When NaKH2S2 [Pccm] is calculated with PBE, the energy of formation is -0.73 eV per atom. When YPd₃N₂I₂ [Cc, No. 9] is calculated with r²SCAN, the energy of formation is -0.27 eV per atom. When TaTiSe₂Te₂ [P3m1, No. 156] is calculated with LDA, the energy of formation is -0.70 eV per atom. When Al3As2Sb [Imm2] is calculated with PET-MAD-S 1.6+D3(BJ) (machine-learned potential), the energy of formation is -0.45 eV per atom. When RhCo [P6̄m2, No. 187] is calculated with PBEsol (remark: doubtful: it includes the strain energy of another functional's geometry), the energy of formation is 0.09 eV per atom. When HfTa₂NbC₄ [Cm, No. 8] is calculated with PET-MAD-S 1.6 (machine-learned potential), the energy of formation is -0.84 eV per atom. When hexagonal Li3P [P63/mmc] is calculated with SevenNet-l3i5 (machine-learned potential), the energy of formation is -0.71 eV per atom. When C15 CaAl2 [Fd-3m] is calculated with PET-MAD-S 1.6 (machine-learned potential), the energy of formation is -0.36 eV per atom. Experimentally, it has a formation enthalpy of -100 kJ/mol. When WCrO₆ [Cmmm, No. 65] is calculated with r²SCAN, the energy of formation is -1.70 eV per atom. We ran PET-OMat-S (machine-learned potential) on Ga₂Al₂N₃Sb [Pm, No. 6] and found that its energy of formation is -0.30 eV per atom. When BaMgIrO₄ [I4mm, No. 107] is calculated with MACE-MPA-0 (machine-learned potential), the energy of formation is -1.66 eV per atom. We ran PBE on Li₃RuNi₃O₈ [R3̄m, No. 166] and found that its energy of formation is -1.19 eV per atom.